Calculated properties

When the W interstitial in monoclinic HfO2 (total magnetization (μB): 1 for q = +5, 0 for q = +4) is calculated with HISS (remark: the spin is unsure; an unsure charge correction; such values missed their lab check), the relaxation energy (charge +5, from the geometry of charge +4) is 0.90 eV, the Huang Rhys factor (charge +5, from the geometry of charge +4) is 20, the effective phonon energy (charge +5, along the +5/+4 configuration coordinate) is 37 meV, the relaxation energy (charge +4, from the geometry of charge +5) is 0.91 eV, the Huang Rhys factor (charge +4, from the geometry of charge +5) is 20 and the effective phonon energy (charge +4, along the +5/+4 configuration coordinate) is 38 meV.
When single Sc atom on free-standing monolayer 1H-WSe2 with a V_WSe3 vacancy complex (one W and three neighbouring Se, cut from the upper face) (transition state for permeation through the layer) is calculated with r2SCAN+rVV10, the deformation energy of the sheet is 1.60 eV.
We ran r2SCAN on a Ga atom (bonded to 6 O; 3.91 Å from the defect) at interstitial H (charge +1; as a hydroxyl; nearest metals Ga at 2.4 Å, In at 2.7 Å, Ga at 3.0 Å, Zn at 3.1 Å and Ga at 3.4 Å) in amorphous In-Ga-Zn oxide (In:Ga:Zn = 1:4:1) (remark: not checked against measurements; a learned potential made the glass; without the cell's charged background, about 0.2 eV higher per unit of positive charge; with the core hole its sign may differ) and found that its initial-state Ga 1s binding-energy shift (relative to its element's mean in the defect-free film) is -0.12 eV and its initial-state Ga 1s binding-energy shift (relative to the same atom without the defect) is 0.04 eV.
When the reaction Mg(C5H5)2(g) → MgC5H5* + C5H5* (dissociative adsorption; MgC5H5 goes to the In atom and C5H5 to the P atom) at two top atoms that face each other across a trough (bare In and bare P) on bare InP(110) (lateral cell area of 1.47 nm²) is calculated with r2SCAN+rVV10 (remark: this method missed its lab check on barriers; a lower path may exist), the activation barrier (from an intermediate) is 1.28 eV, the transition-state energy (relative to the separated reactants) is 0.13 eV, the reverse barrier (from an intermediate) is 0.30 eV and the overall barrier (largest rise from any state to a later one) is 1.28 eV.
When the reaction Ti(C6H6)2(g) + 3/2 N2H4(g) → TiN(s) + 2 C6H6(g) + 2 NH3(g) is calculated with rev-vdW-DF2 (remark: this method missed its lab check, putting depositions too far uphill), the electronic reaction energy is -5.70 eV, the reaction free energy with each gas at 1 bar (200 °C) is -6.71 eV, the reaction free energy with each gas at 1 bar (300 °C) is -6.90 eV and the reaction free energy with each gas at 1 bar (400 °C) is -7.09 eV.
We ran r2SCAN+rVV10 on the removal of one surface atom as NH3(g) on HCl-loaded (1.0 per nm²) GaN(10-10) with one NH2 bound to each top Ga and one H bound to each top N (A = 0.99 nm² per surface cell) (remark: not checked against measurements; an upper bound) and found that its removal energy (at the easiest site found, with any ligands taken from the surface) is 0.49 eV.
When an ordered substitutional alloy with Sc occupying 1/16 of the Mo sites in Mo [#229] (neutral Mo15Sc supercell, space group Pm-3m, uniaxial tension along [100], transverse stresses relaxed) is calculated with r2SCAN, the transverse strain (perpendicular to the load and to [010], at 1% tensile strain) is -0.2 %, the transverse strain (perpendicular to the load and to [010], at 2.5% tensile strain) is -0.6 %, the transverse strain (perpendicular to the load and to [010], at 5% tensile strain) is -1.2 %, the transverse strain (perpendicular to the load and to [010], at 7.5% tensile strain) is -1.8 %, the transverse strain (perpendicular to the load and to [010], at 10% tensile strain) is -2.5 % and the transverse strain (perpendicular to the load and to [010], at 12.5% tensile strain) is -3.2 %.
We ran LDA on r2SCAN+rVV10 geometries on a shorted capacitor of polar (Pca21) Hf0.5Zr0.5O2 (001) on Ti-ended TiN(111) and under Al(111) (8 cation planes thick, ordered alloy, rock-salt TiN and fcc Al strained to fit the film, abrupt single-domain model, polarization counted from cubic fluorite) (remark: not checked against measurements; the top electrode is strained by up to 6.9%; an electrode reconstructed; such voltages were far off in lab checks, mostly with the wrong sign) and found that its built-in voltage (top electron barrier minus bottom, at zero displacement field) is 0.68 V.
When Ir diffusion via vacancies in rhodium silicide RhSi [#62] (Rh sublattice, paired with V_Rh, lattice parameters b < a < c) is calculated with r2SCAN (remark: not checked against measurements; activation energies built on it missed their lab check), the migration barrier (along [100]) is 3.08 eV, the upper bound on the migration barrier (within the (001) plane) is 3.34 eV, the upper bound on the migration barrier (in all three dimensions) is 3.88 eV and the top of the highest hop in which the guest moves (above the lowest guest-vacancy pair) is 3.08 eV.
We ran r2SCAN+rVV10 on a surface O atom (bonded to 2 La, and to Si of the adsorbate; accepting an H bond from O; level with the adsorbate-free surface's top heavy atom) beside the adsorbed product of the step O-H* + SiH3(NiPr2) → O-SiH3* + HNiPr2 on hydroxylated (0001) slab of hexagonal La2O3 (OH coverage: 10.0 nm⁻²) (adsorbate coverage of 0.83 per nm²) (remark: one of several forms of this termination; the surface is metastable, as it has a lower form; the product may have lower forms) and found that its shortest bond length O-La is 2.54 Å, its longest bond length O-La is 2.55 Å, its bond length O-Si (to the adsorbate) is 1.60 Å and its hydrogen-bond length from H to its acceptor (accepted from O) is 2.25 Å.
We ran DD-r2SCAN + one-dimensional multiphonon theory with HSE06 coupling on Hg on Ti's site in rutile TiO2 [P42/mnm] (net spin 0 μB at charge 0 and 1 μB at charge -1, in a metastable form at charge 0) (remark: one charge is never the lowest (negative U); depends on the cell's size; such values missed their lab check badly, and real capture can be far faster) and found that its direct multiphonon capture cross-section at 300 K (electron capture at charge 0) is 1.3e-20 cm².
We ran RPBE//rev-vdW-DF2 on the reaction Hf(NH)I4* → Hf(HI)NI3* on Hf/N-terminated HfN(100) (remark: this method puts whole depositions too far uphill) and found that its reaction energy (each species adsorbed separately) is 1.97 eV.
When an O atom (bonded to 2 Ga and 1 Zn; 3.03 Å from the defect) at an O vacancy holding one H (charge -1; as H on metal; the missing O was bonded to 2 Ga and 1 Zn; nearest metals Ga at 1.5 Å, Ga at 1.6 Å, Zn at 2.0 Å, Ga at 3.5 Å and Zn at 3.5 Å) in amorphous oxide with a metal composition of In:Ga:Zn = 1:3:2 is calculated with LAK on r2SCAN geometries (remark: such values missed their lab check; a learned potential made the glass; metals trap two of the electrons, and in HSE06 such forms are almost never as stable as charge +1; the sign means little, as η is near 1), the quadrupole coupling C_Q of ¹⁷O is -3.60 MHz.
We ran RPBE//rev-vdW-DF2 on CH3 adsorbed at 0.7 iPr-DAD nm⁻² precoverage on the Si-terminated CoSi2(111) surface (1.49 nm² cell, iPr-dad: 1,4-diisopropyl-1,4-diazabutadiene) (remark: the same calculation in rev-vdW-DF2 missed its lab check on clean surfaces) and found that its adsorption energy (negative if bound) is -1.88 eV.
When Al(Me-amd)(CH3) adsorbed on Al-terminated NiAl(100) (Me-amd: N,N'-dimethylacetamidinate) is calculated with rev-vdW-DF2, the shortest bond from adsorbate Al to surface Al is 2.52 Å, the shortest bond from adsorbate N to surface Al is 1.99 Å, the shortest bond from adsorbate C to surface Al is 2.04 Å, the longest Al-C bond length within the adsorbate is 2.52 Å, the Al-N bond length within the adsorbate is 1.98 Å and the longest C-N bond length within the adsorbate is 1.56 Å.
When the reaction SiICH3* → SiCH3* + I* on Si/Ti-terminated C54-TiSi2(131) (axes a < b < c) is calculated with RPBE//rev-vdW-DF2 (remark: not checked against measurements), the reaction energy (each species adsorbed separately) is -1.00 eV.